DFT results

At the DFT-PBEsol level, trigonal RbLiRhF₆ (11-20) (P312, no. 149) (7.9-Å-thick slab) shows a WF of 6.8 eV.
According to DFT-r2SCAN, the (10-10) surface of Mg6In2Ga (P-62m) (20.8 Å film) has a WF of 4.0 eV.
According to DFT-r2SCAN, orthorhombic Fe₆AlSi₅ (001) (Immm, no. 71) (17.5-Å-thick slab) (remark: doubtful: the cells may be in different spin or electronic states, so their differences needn't come from the stated change) has a WF of 4.9 eV.
According to DFT-r2SCAN, monoclinic AgInSn₃ (001) (C2/m, no. 12) (5.8-Å-thick slab) has a WF of 4.3 eV.
According to DFT-HSE06, tetragonal Rh₂NiGa₃ (110) (P4/mmm, no. 123) (8.5-Å-thick slab) has a WF of 4.8 eV.
At the DFT-HSE06 level, orthorhombic Pd₄BiAs₃ (010) (Imm2, no. 44) (18.0-Å-thick slab) shows a WF of 5.1 eV.
At the DFT-r2SCAN level, rhombohedral Sc₄Pt₂CuZn (11-20) (R-3m, no. 166) (4.6-Å-thick slab) shows a WF of 3.6 eV.
At the DFT-HSE06 level, hexagonal Zr₆PdSe₂ (10-10) (P-62m, no. 189) (12.9-Å-thick slab) shows a WF of 3.7 eV.
According to DFT-r2SCAN, trigonal BaLa₂Co (11-20) (P-3m1, no. 164) (6.1-Å-thick slab) has a WF of 2.4 eV.
According to DFT-r2SCAN, the (110) surface of Co3Ga2 (P4/mmm) (7.9 Å film) (remark: doubtful) has a WF of 4.7 eV.
At the DFT-r2SCAN level, trigonal BaYPt₂P₂ (11-20) (P-3m1, no. 164) (8.2-Å-thick slab) shows a WF of 3.6 eV.
According to MGGAC, hexagonal LaC₈ (10-11) (P6/mmm, no. 191) (12.7-Å-thick slab) has a WF of 1.8 eV.
According to r2SCAN+D3(BJ)-ATM, orthorhombic Ti₃B₃N (001) (Cmcm, no. 63) (6.0-Å-thick slab) has a WF of 3.9 eV.
At the DFT-HSE06 level, monoclinic TiTa₂Nb₆ (001) (C2/m, no. 12) (20.1-Å-thick slab) shows a WF of 3.9 eV.
According to DFT-PBEsol, tetragonal CoPt₅Ni₄ (110) (P4/mmm, no. 123) (7.6-Å-thick slab) has a WF of 5.4 eV.
At the HSE06+D3(BJ) level, an atomically thin sheet of monoclinic ZrVSe₄ (P2/m, no. 10) (2L) (remark: doubtful: the cells may be in different spin or electronic states, so their differences needn't come from the stated change) shows a WF of 6.1 eV.